| Compound | Space group | System | Functional | Result | lab value |
|---|---|---|---|---|---|
| Ag<sub>2</sub>PdF<sub>4</sub> | #123 | - | r²SCAN+rVV10 | mean atomic volume 14.7 A^3/atom | - |
| MnNiP | #62 | - | r²SCAN+rVV10 | magnetization M 0.00 Bohr magnetons per atom | - |
| SiS<sub>2</sub> | #92 | - | rev-vdW-DF2 | D<sub>calc</sub> 2.38 g/cm^3; energy relative to competing phases 69 meV per atom | SiS2 (orthorhombic, Ibam): density 2.02 g/cm³ |
| NdSnSb<sub>2</sub> | #63 | spin polarisation off | r²SCAN+rVV10 | mean atomic volume 31.0 A^3/atom | - |